First-principles data

According to DD-PBE0, O-site N in amorphous In-Zn mixed oxide ([In]:[Zn] = 2:1) (at an O position whose bonds measured 1.96 and 2.04 Å to Zn and 2.13 and 2.20 Å to In before the defect was created) (remark: a learned potential made the glass; not checked against measurements, and a related check on crystals missed; a single hole may be bound too weakly; one site in one model) has a (1+/0) CTL below the CBM of 0.82 eV, a (0/1−) CTL below the CBM of 0.98 eV, a (1+/0) CTL above the VBM of 1.80 eV and a (0/1−) CTL above the VBM of 1.64 eV. At the ωB97M-V//ωB97X-D3(BJ) level, the gas-phase dissociative ionization e⁻ + SnCp → Sn⁺ + Cp + 2 e⁻ (remark: not checked against measurements) shows a reaction threshold energy from thermochemistry at 0 K of 9.36 eV. According to r2SCAN+rVV10, HfO2:Al,Ce (P21/c monoclinic), Al on 12.5% and Ce on 6.25% of cation sites, compensating vacancies on 3.12% of O sites (0 GPa, Hf26Al4Ce2O62 quasirandom supercell, single configuration) has an O effective coordination number of 3.2 and an average bond distance of O to its bonded neighbors of 2.086 Å. At the HSE06 on r2SCAN geometries level, an O atom (bonded to 1 In and 3 Zn; 3.42 Å from the defect) at an O vacancy holding one H (charge +1; as H on metal; the missing O was bonded to 2 Ga and 1 Zn; nearest metals Ga at 1.7 Å, Zn at 1.8 Å, Ga at 2.8 Å, Zn at 3.4 Å and Ga at 3.7 Å) in amorphous InGaZnO4 of low density (5.24 g/cm³) (remark: such values missed their lab check; a learned potential made the glass; the structure isn't a minimum in HSE06; includes a lasting rearrangement of the glass) shows a ¹⁷O C_Q of 1.63 MHz.